Q: What does ωB97X-D3(BJ) give for the reaction SiH2Cl2(g) + SiHCl3(g) → SiH2ClSiCl3(g) + HCl(g)?
A: The Si-Si distance (new bond in the first product) is 2.32 Å, the Si-Si Mayer bond order (new bond in the first product) is 0.91, the q(Si) at the reaction center of product 1 (Hirshfeld) is 0.25 e, the r(H–Cl) for the bond formed in the second product is 1.28 angstrom and the second-product Mayer bond order for the newly created H–Cl bond is 0.99.